{"compound": "triclinic Br2 H1", "space_group": "P-1", "method": "HSE06+D3", "computed VBM–CBM gap [eV]": 3.67}
{"compound": "tetragonal divanadium phosphide", "space_group": "P4/nmm", "method": "DFT-PBE", "net magnetic moment μ [Bohr magnetons per atom]": 0.00}
{"compound": "RbBe2PS", "space_group": "I4mm", "method": "G0W0 with the Bethe-Salpeter equation (from r2SCAN)", "remark": "estimated for the indirect exciton, with the direct one at 3.24 eV", "computed optical energy gap from BSE on top of G0W0 [eV]": 3.16}
{"compound": "Ir4Cu2B3", "space_group": "Amm2", "method": "DFT-PBE", "net magnetic moment μ [Bohr magnetons per atom]": 0.00}
{"compound": "hexagonal Li5Ba intermetallic", "space_group": "P6/mmm", "method": "DFT-r2SCAN", "density ρ [g cm⁻³]": 1.59, "atomisation energy per atom [eV/atom]": 1.64}
{"compound": "wurtzite ZnTe", "space_group": "P63mc", "method": "DFT-PBE", "enthalpy of formation [eV/atom]": -0.46, "measured": "ZnTe (zincblende (B3), F-43m): formation enthalpy = -120 kJ/mol, or -0.624 eV/atom (298 K)"}
{"compound": "orthorhombic cobalt beryllium boride CoBeB", "space_group": "Fdd2", "method": "DFT-r2SCAN", "net magnetic moment μ [Bohr magnetons per atom]": 0.00}
{"compound": "triclinic magnesium zinc beryllium selenide Mg3ZnBeSe5", "space_group": "P1", "method": "r2SCANh", "enthalpy of formation [eV/atom]": -1.25}